First-principles data

ordered Ga₁.₅Al₀.₅O₃ (space group #148) / r2SCAN / cell volume per atom: 9.3 Å3/atom
rock-salt lanthanum monotelluride / r²SCAN+rVV10 / density ρ: 6.56 g/cm³ / formation energy with respect to competing phases: -109 meV atom⁻¹ / E_coh: 5.21 eV/atom / total DOS at the Fermi energy: 0.69 per eV per atom [observed: density 6.68 g/cm³ (cubic, theoretical density)]
ordered Rb₀.₅Na₀.₅MoO₂ (space group #10) / Boltzmann equation in r²SCAN+U / off-diagonal share of the phonon thermal conductivity at 300 K in an r2SCAN+U BTE calculation: 8.84 % / mean phonon Γ/ω (r2SCAN+U, 300 K): 4.8 %
Al₂HgGeAs₄ (space group #121) / r2SCAN / cell volume per atom: 24.0 Å3/atom
Be₅Ir (space group #216) / r2SCAN / 1/α at 30.4 nm (TDDFT): 35.2 nm / 1/α at 58.4 nm (TDDFT): 10.3 nm / reflectivity at 30.4 nm (TDDFT): 0.56 % / reflectivity at 58.4 nm (TDDFT): 25.0 %
Mo₃N₂ (space group #166), spin-orbit: if heavy / r2SCAN / line resistivity at 8 nm linewidth and 300 K (square cross-section, r2SCAN with any spin-orbit coupling correction): 38.1 uOhm cm
Li₂GeSe₃ (space group #36) / r²SCAN+rVV10 / cell volume per atom: 23.2 Å3/atom
BeBPS (space group #160) / HSE06 / magnetic moment: 0.00 μ_B/atom